Q: What does harmonic transition-state theory on RPBE//rev-vdW-DF2 give for the elementary step RuOF4* → RuOF3* + F* on O-covered Ru(0001) with 9.8 preadsorbed O atoms per nm² (1.02 nm² surface supercell) (remark: the layer rearranges into a higher form than its reference, and a lower one may exist; the barrier may be too high, as the path starts above the reactants' lowest state; the path may rise further; only an estimate, as no saddle converged; may be too fast, as any rise to the separated fragments isn't counted)?
A: The log10 of the forward rate constant in s⁻¹ (200 °C) is 5.1, the log10 of the forward rate constant in s⁻¹ (300 °C) is 6.4 and the log10 of the forward rate constant in s⁻¹ (400 °C) is 7.4.

Q: What does harmonic transition-state theory on r²SCAN+rVV10//rev-vdW-DF2 give for CH3CH2OH(ads) → CH2CH2OH(ads) + H(ads) on Mo(110) at a PF3 precoverage of 3.6 nm⁻² (1.12 nm² surface supercell) (remark: the same calculation in rev-vdW-DF2 missed its lab check on clean surfaces' barriers)?
A: The log10 of the forward rate constant in s⁻¹ (200 °C) is 7.9, the log10 of the forward rate constant in s⁻¹ (300 °C) is 8.7, the log10 of the forward rate constant in s⁻¹ (400 °C) is 9.2 and the log10 of the backward rate constant in s⁻¹ (300 °C, per site at unit coverages) is 2.2.

Task: estimate the harmonic transition-state theory on r²SCAN+rVV10//rev-vdW-DF2 result for the elementary step CH3CCH3* + * → CH3CCH2* + H* on NiAl(100) with Al termination (remark: the same calculation in rev-vdW-DF2 missed its lab check on barriers).
Answer: log10 of the forward rate constant in s⁻¹ (200 °C) 4.2, log10 of the forward rate constant in s⁻¹ (300 °C) 5.8, log10 of the forward rate constant in s⁻¹ (400 °C) 6.9 and log10 of the backward rate constant in s⁻¹ (300 °C, per site at unit coverages) 1.0

Task: estimate the harmonic transition-state theory on rev-vdW-DF2 result for the reaction SiHCl3* → SiCl3* + H* on Si-terminated tetragonal WSi2(112) precovered with 6.4 Br per nm² (1.24 nm² cell) (remark: this method missed its lab check on clean surfaces' barriers; the surface itself rearranges; the layer has a lower arrangement that the search missed; the barrier may be too high, as the path starts above the reactants' lowest state; the layer rearranges into a higher form than its reference, and a lower one may exist; may be too fast, as any rise to the separated fragments isn't counted).
Answer: log10 of the forward rate constant in s⁻¹ (200 °C) -4.0, log10 of the forward rate constant in s⁻¹ (300 °C) -1.2 and log10 of the forward rate constant in s⁻¹ (400 °C) 0.8

Q: What does harmonic transition-state theory on RPBE//rev-vdW-DF2 give for the reaction Rh(Me-amd)(CO)2* → Rh(CH3NC(CH3)NCH2)(CO)2* + H* on Rh(111) precovered with 1.9 Me-amd per nm² (1.57 nm² cell, Me-amd: N,N'-dimethylacetamidinate) (remark: may be too fast, as any rise to the separated fragments isn't counted)?
A: The log10 of the forward rate constant in s⁻¹ (200 °C) is -0.1, the log10 of the forward rate constant in s⁻¹ (300 °C) is 1.9, the log10 of the forward rate constant in s⁻¹ (400 °C) is 3.3 and the log10 of the reaction probability per collision from the gas (300 °C, if the layer doesn't block it) is -18.5.

Q: What does harmonic transition-state theory on r²SCAN+rVV10//rev-vdW-DF2 give for the elementary step CH4* + * → CH3* + H* on Ni2Al3(10-11) with Al termination (remark: the same calculation in rev-vdW-DF2 missed its lab check on barriers)?
A: The log10 of the forward rate constant in s⁻¹ (200 °C) is -0.6, the log10 of the forward rate constant in s⁻¹ (300 °C) is 1.2, the log10 of the forward rate constant in s⁻¹ (400 °C) is 2.5, the log10 of the backward rate constant in s⁻¹ (300 °C, per site at unit coverages) is -2.1 and the log10 of the reaction probability per collision from the gas (300 °C) is -9.9.

Q: What does harmonic transition-state theory on r²SCAN+rVV10//rev-vdW-DF2 give for the reaction Co(EtCp)2* → Co(cyclo[C(CHCH3)CHCHCHCH])(EtCp)* + H* on Si-terminated CoSi2(111) precovered with 16.1 Si per nm² (1.49 nm² cell) (remark: the same calculation in rev-vdW-DF2 missed its lab check on clean surfaces' barriers; may be too fast, as any rise to the separated fragments isn't counted)?
A: The log10 of the forward rate constant in s⁻¹ (200 °C) is 2.1, the log10 of the forward rate constant in s⁻¹ (300 °C) is 4.0, the log10 of the forward rate constant in s⁻¹ (400 °C) is 5.3 and the log10 of the reaction probability per collision from the gas (300 °C) is -1.2.

Task: estimate the harmonic transition-state theory on rev-vdW-DF2 result for HCHO(ads) → HCO(ads) + H(ads) on Ir(111) at a PF3 precoverage of 2.9 nm⁻² (1.03 nm² surface supercell) (remark: this method missed its lab check on clean surfaces' barriers; the saddle is mainly another motion than the bond's breaking).
Answer: log10 of the forward rate constant in s⁻¹ (200 °C) 12.1, log10 of the forward rate constant in s⁻¹ (300 °C) 12.2, log10 of the forward rate constant in s⁻¹ (400 °C) 12.3 and log10 of the backward rate constant in s⁻¹ (300 °C, per site at unit coverages) 5.6

Q: What does harmonic transition-state theory on rev-vdW-DF2 give for the reaction Ru(EtCp)2* → Ru(EtCp)* + (EtCp)* on Al-terminated RuAl(100) precovered with 1.2 (EtCp) per nm² (1.61 nm² surface supercell) (remark: this method missed its lab check on clean surfaces' barriers; the barrier may be too high, as the path starts above the reactants' lowest state; the layer rearranges into a higher form than its reference, and a lower one may exist; the search may have missed a lower arrangement of the layer; the saddle is mainly another motion than the bond's breaking; may be too fast, as any rise to the separated fragments isn't counted)?
A: The log10 of the forward rate constant in s⁻¹ (200 °C) is -13.4, the log10 of the forward rate constant in s⁻¹ (300 °C) is -8.8, the log10 of the forward rate constant in s⁻¹ (400 °C) is -5.6 and the log10 of the reaction probability per collision from the gas (300 °C, if the layer doesn't block it) is -19.5.

Q: What does harmonic transition-state theory on RPBE//rev-vdW-DF2 give for cleavage of SiH2I2* into SiHI2* + H* on a TaSi2(10-12) slab terminated by Si and pre-covered by 7.9 CH3 per nm² (1.53 nm² surface supercell) (remark: the surface itself rearranges; an adsorbed state may be short-lived; it may split as it lands; the layer has a lower arrangement that the search missed; the saddle is mainly another motion than the bond's breaking; the reactant is unbound in this method, so this means little)?
A: The log10 of the forward rate constant in s⁻¹ (200 °C) is -2.3, the log10 of the forward rate constant in s⁻¹ (300 °C) is 0.3 and the log10 of the forward rate constant in s⁻¹ (400 °C) is 2.1.

Q: What does harmonic transition-state theory on optB88-vdW//rev-vdW-DF2 give for the reaction CF3* → CF2* + F* on Pt(111) (remark: the same calculation in rev-vdW-DF2 missed its lab check on barriers)?
A: The log10 of the forward rate constant in s⁻¹ (200 °C) is 4.3, the log10 of the forward rate constant in s⁻¹ (300 °C) is 5.8, the log10 of the forward rate constant in s⁻¹ (400 °C) is 6.8 and the log10 of the backward rate constant in s⁻¹ (300 °C, per site at unit coverages) is 11.3.

Q: What does harmonic transition-state theory on r²SCAN+rVV10//rev-vdW-DF2 give for dissociation of cyclic CH(SiH)CHCHCHCH* into (Cp)* + SiH* on Si-terminated Mo5Si3(110) (remark: the same calculation in rev-vdW-DF2 missed its lab check on barriers)?
A: The log10 of the forward rate constant in s⁻¹ (200 °C) is 2.7, the log10 of the forward rate constant in s⁻¹ (300 °C) is 4.5, the log10 of the forward rate constant in s⁻¹ (400 °C) is 5.8 and the log10 of the backward rate constant in s⁻¹ (300 °C, per site at unit coverages) is 6.5.

Task: estimate the harmonic transition-state theory on optB88-vdW//rev-vdW-DF2 result for the reaction Hf(MeCp)2* → Hf(MeCp)* + (MeCp)* on Hf/N-terminated HfN(100) (remark: the same calculation in rev-vdW-DF2 missed its lab check on barriers; only an estimate, as no saddle converged).
Answer: log10 of the forward rate constant in s⁻¹ (200 °C) 7.2, log10 of the forward rate constant in s⁻¹ (300 °C) 8.3, log10 of the forward rate constant in s⁻¹ (400 °C) 9.1 and log10 of the backward rate constant in s⁻¹ (300 °C, per site at unit coverages) 7.7

Q: What does harmonic transition-state theory on optB88-vdW//rev-vdW-DF2 give for the reaction Co(iPr-dad)2* → Co(CH3CH(CH3)NCHCNCH(CH3)CH3)(iPr-dad)* + H* on Co/Si-terminated CoSi(100) precovered with 1.9 N(CH3)2 per nm² (1.56 nm² cell, iPr-dad: 1,4-diisopropyl-1,4-diazabutadiene) (remark: the same calculation in rev-vdW-DF2 missed its lab check on clean surfaces' barriers; may be too fast, as any rise to the separated fragments isn't counted)?
A: The log10 of the forward rate constant in s⁻¹ (200 °C) is 11.5, the log10 of the forward rate constant in s⁻¹ (300 °C) is 12.3 and the log10 of the forward rate constant in s⁻¹ (400 °C) is 12.8.

Task: estimate the harmonic transition-state theory on optB88-vdW//rev-vdW-DF2 result for the reaction NiCl2* + H* → NiCl* + HCl* on Ni/Si-terminated NiSi(010) (axes b < a < c) (remark: the same calculation in rev-vdW-DF2 missed its lab check on barriers; the surface itself rearranges).
Answer: log10 of the forward rate constant in s⁻¹ (200 °C, per site at unit coverages) 0.4, log10 of the forward rate constant in s⁻¹ (300 °C, per site at unit coverages) 2.7, log10 of the forward rate constant in s⁻¹ (400 °C, per site at unit coverages) 4.3 and log10 of the backward rate constant in s⁻¹ (300 °C, per site at unit coverages) 10.0

Q: What does harmonic transition-state theory on optB88-vdW//rev-vdW-DF2 give for the surface step C2H5* → CH3* + CH2* on Al-terminated ZrAl3(110) with the D0₂₃ structure (remark: the same calculation in rev-vdW-DF2 missed its lab check on barriers)?
A: The log10 of the forward rate constant in s⁻¹ (200 °C) is -5.0, the log10 of the forward rate constant in s⁻¹ (300 °C) is -1.8, the log10 of the forward rate constant in s⁻¹ (400 °C) is 0.5 and the log10 of the backward rate constant in s⁻¹ (300 °C, per site at unit coverages) is -5.8.

Task: estimate the harmonic transition-state theory on rev-vdW-DF2 result for the reaction Si3H8* → SiH3SiH2* + SiH3* on Si-terminated PtSi(011) (axes b < a < c) precovered with 6.3 Cl per nm² (1.58 nm² surface supercell) (remark: this method missed its lab check on clean surfaces' barriers).
Answer: log10 of the forward rate constant in s⁻¹ (200 °C) -8.1, log10 of the forward rate constant in s⁻¹ (300 °C) -4.7, log10 of the forward rate constant in s⁻¹ (400 °C) -2.3 and log10 of the reaction probability per collision from the gas (300 °C, if the layer doesn't block it) -18.4

Q: What does harmonic transition-state theory on RPBE//rev-vdW-DF2 give for the reaction Ti(C6H6)* → Ti(cyclo[CCHCHCHCHCH])* + H* on Si/Ti-terminated C54-TiSi2(131) (axes a < b < c)?
A: The log10 of the forward rate constant in s⁻¹ (200 °C) is 2.8, the log10 of the forward rate constant in s⁻¹ (300 °C) is 4.6, the log10 of the forward rate constant in s⁻¹ (400 °C) is 5.8 and the log10 of the backward rate constant in s⁻¹ (300 °C, per site at unit coverages) is 9.7.

Q: What does harmonic transition-state theory on r²SCAN+rVV10//rev-vdW-DF2 give for the reaction MoO(NH2)Cl3* + H* → MoO(NH2)Cl2* + HCl* on Mo/N-terminated β-Mo2N(001) (remark: the same calculation in rev-vdW-DF2 missed its lab check on barriers; a much lower path may exist; the path's real top is probably higher; only an estimate, as no saddle converged)?
A: The log10 of the forward rate constant in s⁻¹ (200 °C, per site at unit coverages) is -35.1, the log10 of the forward rate constant in s⁻¹ (300 °C, per site at unit coverages) is -26.6, the log10 of the forward rate constant in s⁻¹ (400 °C, per site at unit coverages) is -20.7 and the log10 of the backward rate constant in s⁻¹ (300 °C, per site at unit coverages) is -16.7.

Task: estimate the harmonic transition-state theory on rev-vdW-DF2 result for the reaction acac* + HI* → Hacac* + I* on Cu(111) (Hacac: acetylacetone (enol), acac: acetylacetonate) (remark: this method missed its lab check on barriers; no saddle, as the path falls straight to the products).
Answer: log10 of the forward rate constant in s⁻¹ (200 °C, per site at unit coverages) 12.7, log10 of the forward rate constant in s⁻¹ (300 °C, per site at unit coverages) 12.4, log10 of the forward rate constant in s⁻¹ (400 °C, per site at unit coverages) 12.2 and log10 of the backward rate constant in s⁻¹ (300 °C, per site at unit coverages) -0.8

Q: What does harmonic transition-state theory on r²SCAN+rVV10//rev-vdW-DF2 give for Al(C2H5)3* → Al(C2H5)2* + C2H5* on Br-precovered (6.9 nm⁻²) Al/Sc-terminated Al3Sc(111) (1.16 nm² surface supercell) (remark: the same calculation in rev-vdW-DF2 missed its lab check on clean surfaces' barriers; may be too fast, as any rise to the separated fragments isn't counted)?
A: The log10 of the forward rate constant in s⁻¹ (200 °C) is 2.0, the log10 of the forward rate constant in s⁻¹ (300 °C) is 3.8, the log10 of the forward rate constant in s⁻¹ (400 °C) is 5.1 and the log10 of the reaction probability per collision from the gas (300 °C, if the layer doesn't block it) is -8.8.

Task: estimate the harmonic transition-state theory on RPBE//rev-vdW-DF2 result for the surface reaction Al(C2H5)Cl2* → AlCl2* + C2H5* on θ-phase CuAl2(101) (Al/Cu termination).
Answer: log10 of the forward rate constant in s⁻¹ (200 °C) 3.7, log10 of the forward rate constant in s⁻¹ (300 °C) 5.3, log10 of the forward rate constant in s⁻¹ (400 °C) 6.4, log10 of the backward rate constant in s⁻¹ (300 °C, per site at unit coverages) 5.7 and log10 of the reaction probability per collision from the gas (300 °C) -7.8

Task: estimate the harmonic transition-state theory on r²SCAN+rVV10//rev-vdW-DF2 result for the reaction Al(C2H5)(hfac)* → Al(C2H5)* + hfac* on Al/Cu-terminated η2-CuAl(001) (axes b < c < a) (hfac: hexafluoroacetylacetonate) (remark: the same calculation in rev-vdW-DF2 missed its lab check on barriers; only an estimate, as no saddle converged; further bonds break past the saddle).
Answer: log10 of the forward rate constant in s⁻¹ (200 °C) -7.5, log10 of the forward rate constant in s⁻¹ (300 °C) -3.8, log10 of the forward rate constant in s⁻¹ (400 °C) -1.1 and log10 of the backward rate constant in s⁻¹ (300 °C, per site at unit coverages) 8.7